Computed values

Q: What does SCAN give for PbHgSSe in P4/mmm, #123?
A: The density of states N(E) averaged over approximately E_F ± 0.2 eV is 0.257 states/eV per atom and the ⟨v_F⟩ is 6.528 10⁵ m/s.

Q: What does revTPSS give for manganese bismuthide in P63/mmc, #194?
A: The net magnetization is 1.7 μ_B/atom.
Measurements on MnBi (P63/mmc) find a saturation moment per atom of 1.9 μB (NiAs type).

Q: What does PBEsol give for Li2I3 in R-3c, #167 (P = 8 GPa)?
A: The calculated band-gap energy is 0.0 eV.

Q: What does PBE give for KNaH2S2 in Pm (-1% biaxial strain in the (001) plane)?
A: The ε_zz (z normal to the (001) plane) is 0.513 %.